Si0.5Ge0.5(100), with OH on each dimer's Si and H on its Ge, on alternate sides of the row, reaction O-[C3H9Si]* + HfCl4 → O-HfCl3* + [C3H9Si]Cl at a full inhibitor layer of (dimethylamino)trimethylsilane (bound by SiMe3(NMe2) + H* → SiC3H9* + C2H7N; 3.3 per nm²), less one molecule per cell,, 1.22 nm² cell; r2SCAN+rVV10 (remark: not checked against measurements; one random arrangement of the alloy); energy of the transition state with respect to the separated reactants: 1.18 eV; activation barrier relative to the adsorbed state: 2.28 eV; reaction energy with the products still adsorbed, referenced to the separated reactants: 0.19 eV; overall reaction energy, separated reactants to separated products: -0.05 eV
methylated a-SiO₂ representing SiOCH, with surface densities of 2.8 nm⁻² for Si-CH₃ and 1.4 nm⁻² for OH, reaction OH* + Si(OH)(OtBu)3 → C12H27O4Si* + H2O (Si(OH)(OtBu)3 = tris(tert-butoxy)(hydroxy)silane) at a full inhibitor layer of (dimethylamino)trimethylsilane (bound by SiMe3(NMe2) + H* → SiC3H9* + C2H7N; 0.7 per nm²), 1.45 nm² periodic slab model; optB88-vdW//r2SCAN+rVV10 (remark: not checked against measurements; one patch of a glass that a learned potential made; the slab may have a lower form); energy of the transition state with respect to the separated reactants: 0.57 eV; activation barrier relative to the adsorbed state: 1.85 eV; transition-state energy difference between the inhibited and uninhibited surfaces (inhibited − uninhibited, each at its best site): 0.43 eV; reaction energy with the products still adsorbed, referenced to the separated reactants: 0.16 eV; overall reaction energy, separated reactants to separated products: -0.04 eV
a-Al₂O₃ slab with 7.2 surface OH per nm², reaction O-H* + MoCl5 → O-MoCl4* + HCl at a full inhibitor layer of octylphosphonic acid (bound by OctPO3H2 → OctPO3H2*; 4.5 per nm²), 1.11 nm² periodic slab model; rev-vdW-DF2//r2SCAN+rVV10 (remark: not checked against measurements; from a constrained structure, not a true saddle; one patch of a glass that a learned potential made; the reference layer relaxed to a lower form; the slab has a lower form); energy of the transition state with respect to the separated reactants: 4.82 eV; activation barrier relative to the adsorbed state: 5.30 eV; transition-state energy difference between the inhibited and uninhibited surfaces (inhibited − uninhibited, each at its best site): 5.83 eV
amorphous MoO3 with 4.1 OH per nm² (a model of molybdenum's native oxide), reaction Ru(EtCp)2 → C14H17Ru* + H* (by C-H scission; Ru(EtCp)2 = bis(ethylcyclopentadienyl)ruthenium) at a full inhibitor layer of aniline (bound by aniline + OH* → C6H6N* + H2O; 2.7 per nm²), less one molecule per cell,, 1.46 nm² cell; rev-vdW-DF2//r2SCAN+rVV10 (remark: not checked against measurements; from a constrained structure, not a true saddle; its electronic state is in doubt; one patch of a glass that a learned potential made); energy of the transition state with respect to the separated reactants: 0.41 eV; activation barrier relative to the adsorbed state: 1.25 eV; transition-state energy difference between the inhibited and uninhibited surfaces (inhibited − uninhibited, each at its best site): 0.15 eV
Cu(100) (clean surface), reaction Ru(tmm)(CO)3 → Ru(tmm)(CO)2* + CO* (Ru(tmm)(CO)3 = tricarbonyl(trimethylenemethane)ruthenium) at a full inhibitor layer of (dimethylamino)trimethylsilane (bound by SiMe3(NMe2) → SiC5H14N* + ½ H2; 2.0 per nm²), less one molecule per cell,, 1.01 nm² periodic slab model; optB88-vdW//r2SCAN+rVV10 (remark: not checked against measurements); energy of the transition state with respect to the separated reactants: -0.61 eV; activation barrier relative to the adsorbed state: 0.24 eV; transition-state energy difference between the inhibited and uninhibited surfaces (inhibited − uninhibited, each at its best site): -0.14 eV; reaction energy with the products still adsorbed, referenced to the separated reactants: -1.39 eV
Mo(110) (clean surface), reaction Ta(NtBu)(NMe2)3 → Ta(NtBu)(NMe2)2* + NMe2* (Ta(NtBu)(NMe2)3 = (tert-butylimido)tris(dimethylamido)tantalum) at a full inhibitor layer of aniline (bound by aniline → C6H6N* + ½ H2; 2.6 per nm²), less one molecule per cell,, 1.54 nm² periodic slab model; r2SCAN+rVV10 (remark: not checked against measurements; from a constrained structure, not a true saddle); energy of the transition state with respect to the separated reactants: -0.72 eV; transition-state energy difference between the inhibited and uninhibited surfaces (inhibited − uninhibited, each at its best site): 3.17 eV
wz-CoO(0001) with 5.7 bridging OH nm⁻², as a model of the native oxide on cobalt, reaction [C6H6N]* + Ru(tmm)(CO)3 → [C6H6N]Ru(tmm)(CO)2* + CO (Ru(tmm)(CO)3 = tricarbonyl(trimethylenemethane)ruthenium) at a full inhibitor layer of aniline (bound by aniline + OH* → C6H6N* + H2O; 3.6 per nm²), 1.40 nm² periodic slab model; HSE06-D3(BJ)//r2SCAN+rVV10 (remark: not checked against measurements; from a constrained structure, not a true saddle); energy of the transition state with respect to the separated reactants: 3.54 eV; activation barrier relative to the adsorbed state: 4.22 eV
amorphous HfO2 with 6.7 OH per nm², reaction [C6H6N]* + HfCp(OMe)3 → OMe* + [C6H6N]Hf(C5H5)(OMe)2 (HfCp(OMe)3 = (cyclopentadienyl)trimethoxohafnium) at a full inhibitor layer of aniline (bound by aniline + OH* → C6H6N* + H2O; 4.2 per nm²), less one molecule per cell,, 1.19 nm² cell; optB88-vdW//r2SCAN+rVV10 (remark: not checked against measurements; from a constrained structure, not a true saddle; one patch of a glass that a learned potential made; the products lie above the transition state); energy of the transition state with respect to the separated reactants: -0.34 eV
bare TiN(100) surface, reaction [C2H4S2]H* + MoO2Cl2 → [C2H4S2]MoO2Cl* + HCl at a full inhibitor layer of 1,2-ethanedithiol (bound by ethanedithiol → C2H5S2* + ½ H2; 3.4 per nm²), 1.78 nm² periodic slab model; optB88-vdW//r2SCAN+rVV10 (remark: not checked against measurements; a higher saddle may lie on the way; an unconfirmed saddle; the reference layer relaxed to a lower form); energy of the transition state with respect to the separated reactants: -1.09 eV; activation barrier relative to the adsorbed state: 0.87 eV
Ir(111) (clean surface), reaction Ru(tmm)(CO)3 → C7H5O3Ru* + H* (by C-H scission; Ru(tmm)(CO)3 = tricarbonyl(trimethylenemethane)ruthenium) at a full inhibitor layer of aniline (bound by aniline → aniline*; 1.3 per nm²), 1.59 nm² periodic slab model; optB88-vdW//r2SCAN+rVV10 (remark: not checked against measurements; other bonds change too); energy of the transition state with respect to the separated reactants: -2.31 eV; transition-state energy difference between the inhibited and uninhibited surfaces (inhibited − uninhibited, each at its best site): -0.22 eV; reaction energy with the products still adsorbed, referenced to the separated reactants: -2.81 eV
Ru(0001) (clean surface), reaction Ru(tmm)(CO)3 → C7H5O3Ru* + H* (by C-H scission; Ru(tmm)(CO)3 = tricarbonyl(trimethylenemethane)ruthenium) at a full inhibitor layer of acetone (bound by acetone → C3H5O* + ½ H2; 4.4 per nm²), 1.57 nm² periodic slab model; optB88-vdW//r2SCAN+rVV10 (remark: not checked against measurements; an unconfirmed saddle; the inhibitors move aside, over an unknown barrier); energy of the transition state with respect to the separated reactants: 0.65 eV; activation barrier relative to the adsorbed state: 1.50 eV; transition-state energy difference between the inhibited and uninhibited surfaces (inhibited − uninhibited, each at its best site): 3.38 eV
OH-terminated disordered RuO₂ layer on Ru(0001) at 3.8 OH/nm², modelling native ruthenium oxide, reaction O-H* + Mo(NtBu)2(NMe2)2 → O-Mo(NtBu)(NHtBu)(NMe2)2* (Mo(NtBu)2(NMe2)2 = bis(tert-butylimido)bis(dimethylamido)molybdenum), 1.57 nm² periodic slab model; optB88-vdW//r2SCAN+rVV10 (remark: r2SCAN+rVV10 missed its lab check on barriers; a structure isn't fully relaxed; its electronic state is in doubt; one patch of a glass that a learned potential made); energy of the transition state with respect to the separated reactants: -2.26 eV
W(110) (clean surface), reaction HfCp(NMe2)3 → Hf(C5H5)(NMe2)2* + NMe2* (HfCp(NMe2)3 = (cyclopentadienyl)tris(dimethylamido)hafnium) at a full inhibitor layer of aniline (bound by aniline → C6H6N* + ½ H2; 2.7 per nm²), 1.48 nm² periodic slab model; optB88-vdW//r2SCAN+rVV10 (remark: not checked against measurements; a structure isn't fully relaxed; from a constrained structure, not a true saddle); energy of the transition state with respect to the separated reactants: 2.63 eV; activation barrier relative to the adsorbed state: 3.75 eV; transition-state energy difference between the inhibited and uninhibited surfaces (inhibited − uninhibited, each at its best site): 4.86 eV
Co(0001) (clean surface), reaction Hf(NMe2)4 → C8H23HfN4* + H* (by C-H scission; Hf(NMe2)4 = tetrakis(dimethylamido)hafnium) at a full inhibitor layer of butanal (bound by butanal → C4H7O* + ½ H2; 6.1 per nm²), less one molecule per cell,, 1.47 nm² periodic slab model; rev-vdW-DF2//r2SCAN+rVV10 (remark: not checked against measurements; an unconfirmed saddle; the inhibitors move aside, over an unknown barrier; the reference layer relaxed to a lower form); energy of the transition state with respect to the separated reactants: 1.30 eV; activation barrier relative to the adsorbed state: 1.85 eV
hydroxylated monoclinic ZrO2(-111), with 4.5 bridging OH per nm², carrying the product of O-H* + Mo(NMe2)4 → O-Mo(NMe2)3* + HNMe2, reaction Mo(NMe2)3* + H2 → MoH(NMe2)2* + HNMe2 (with further changes of bonds), 1.33 nm² cell; ωB97M-V//r2SCAN+rVV10 (remark: not checked against measurements; a barrierless path may exist; the precursor's own reaction is doubtful); energy of the transition state with respect to the separated reactants: 0.74 eV
hydroxylated wurtzite ZnO(0001) (5.6 bridging OH/nm²), reaction O-H* + Hf(NMe2)4 → O-Hf(NMe2)3* + HNMe2 (Hf(NMe2)4 = tetrakis(dimethylamido)hafnium) at a full inhibitor layer of aniline (bound by aniline + OH* → C6H6N* + H2O; 4.9 per nm²), less one molecule per cell,, 1.44 nm² periodic slab model; optB88-vdW//r2SCAN+rVV10 (remark: not checked against measurements; from a constrained structure, not a true saddle; its electronic state is in doubt; the polar slab has an unscreened field); energy of the transition state with respect to the separated reactants: 2.93 eV; activation barrier relative to the adsorbed state: 3.85 eV; transition-state energy difference between the inhibited and uninhibited surfaces (inhibited − uninhibited, each at its best site): 5.82 eV